Simulation summary

Compound	Symmetry	System	Theory	Remark	Result
NbRhIr2	P4/mmm	(100) surface, ending in half a plane of RhIr over NbIr	r2SCAN	-	surface energy per unit area 3.25 J m-2
BiAsTe3	R-3m	random alloy	r2SCAN+rVV10	-	ΔHf -0.11 eV/atom
SnTiSe4	No. 12	-	r2SCAN+rVV10	-	exfoliation energy normalised by in-plane area 18.0 meV Å⁻²; per-atom exfoliation energy 73 meV per atom; monolayer density of states at the Fermi level 0.21 per eV per atom; monolayer band overlap 0.49 eV; work function W of the 2D sheet 6.00 eV
filled skutterudite Ru4SrSb12 (211) surface	-	terminated by Sb over SrRu2	r2SCAN	-	WF 3.95 eV
α-quartz SiO2	P3221	Mg on Si's site next to S on O's site	HSE06	-	defect magnetic moment μ in the q = +2 state 0 μB; defect magnetic moment μ in the q = 0 state 0 μB; defect magnetic moment μ in the q = -1 state 1 μB; defect magnetic moment μ in the q = -2 state 0 μB
As2Se2S (001) surface	No. 12	terminated by As over Se, from the bulk band edges	HSE06	-	electron affinity χ 3.89 eV
BiCa2F	No. 14	Bi_{F}	r2SCAN+rVV10 with HSE06 band edges	-	emission linewidth at 300 K for hole capture by the -1 charge state 0.37 eV
bcc Ta	-	migration of the Au_{Ta}–Vac_{Ta} pair	r2SCAN	-	barrier to long-range migration in three dimensions 1.43 eV; energy of the highest saddle point for an impurity jump 1.43 eV; diffusional activation energy 4.18 eV; monovacancy formation energy 3.05 eV; vacancy–solute binding energy (positive values indicate attraction) 0.29 eV
rutile TiO2	-	Nb_{Ti}-Ga_{Ti} associate	r2SCAN	sensitive to the host's soft mode	pairing energy for Ga_{Ti}′ + Nb_{Ti}^{•} → (Ga_{Ti}–Nb_{Ti})^{×} (energy released on pairing) 0.01 eV
ZnTe	-	interstitial Pt (Pt_{i}) diffusion, charge state 0	HSE06	this method missed its lab check	E_mig for diffusion in three dimensions 0.54 eV
Mg6Sn2Ge	Immm	(001) surface, ending in Mg2Sn over Mg2Ge	r2SCAN	-	outward relaxation of surface Mg atoms relative to the slab center -0.15 angstrom; outward relaxation of surface Sn atoms relative to the slab center 0.14 angstrom
GaSc3Te6	No. 36	Sc_{i}, under the most favorable growth conditions for the defect	r2SCAN+rVV10 with HSE06 band edges	further charges may be stable	midgap formation energy 2.29 eV